First-principles data

## MnNiN2(1 1 0) slab [I-42d, #122], 7.5 Å slab
HSE06 results
E_vac − E_F: 5.11 eV

## HfAl, (110) film, about 12 Å thick
LDA results
electronic density of states near the Fermi level (within about 0.2 eV): 0.937 states/eV per atom

## Mg3Zr [P6_3/mmc, #194], neutral vacant magnesium site, 24 atoms per supercell
r2SCAN results
mean outward relaxation of the nearest neighbours around the defect: -0.013 angstrom
maximum host-atom displacement Δr_max: 0.053 angstrom

## Sr3Pt [P312, #149], strontium-site yttrium, 1/18 substitution
OFR2 results
electronic density of states near the Fermi level (within about 0.4 eV): 0.699 states/eV per atom

## Ti4Cu3Ag3 [Amm2]
PBEsol+DMFT results
remark: not the ground state
largest long-lived d-shell local moment in the paramagnetic state: 0.551 μ_B
largest instantaneous d-shell moment m_inst: 1.756 μ_B
mass enhancement factor: 1.541

## In2CrMnO6 [P1]
PBEsol results
maximum local spin moment: 3.413 μ_B

## Li2CuAs [P-3m1, #164]
r2SCAN results
electronic density of states near the Fermi level (within about 0.4 eV): 0.062 states/eV per atom

## CdZn6Te7 [R3m, #160], neutral vacant zinc site (site 1 of 6), 42 atoms per supercell
HSE06 results
remark: doubtful: the run may have ended in a false, metastable or unconverged electronic or spin state
computed widest band gap in the vicinity of the Fermi level: 1.584 eV
computed HOMO-LUMO energy gap ΔE_HL: 0.000 eV

## Hf4TiS10 [P-3m1, #164], titanium-site antimony, 1/4 substitution
vdW-DF2 results
remark: doubtful: the moment doesn't fit the electron count, so bands are partly filled on this k-mesh
net spin magnetization integrated over the cell: 0.558 μ_B
maximum local spin moment: 0.077 μ_B

## HgMg3Te4 [Cm, #8]
r2SCAN results
hole effective mass (harmonic mean over directions): 0.252 mₑ

## Rh3Ga2Al2 [R-3m, #166]
HSE06 results
remark: doubtful: it includes the strain energy of another functional's geometry
enthalpy of formation: -0.98 eV atom⁻¹

## CsTcCl6 [R-3m, #166], cesium-site rubidium, 1/4 substitution
r2SCAN results
a: 6.695 angstrom
lattice constant c: 18.36 angstrom
average distance from the impurity site to the 12 nearest atoms: 3.759 angstrom
volumetric strain based on volume per atom: -0.771 %

## MgNbZn2 [P4/mmm], (110) surface, 6.2 Å film
mBEEF results
remark: doubtful
electronic density of states near the Fermi level (within about 0.2 eV): 0.648 states/eV per atom

## Al5As2Sb3(11-20) slab [R3m, #160], 6.3 Å slab
PBEsol results
ionization potential (IP): 5.07 eV

## SrMgAu [Pnma, #62]
MS1 results
electronic density of states near the Fermi level (within about 0.4 eV): 0.525 states/eV per atom

## TiCoAl [I4mm, #107], neutral vacant titanium site, 27 atoms per supercell
r2SCAN+rVV10 results
electronic density of states near the Fermi level (within about 0.4 eV): 0.806 states/eV per atom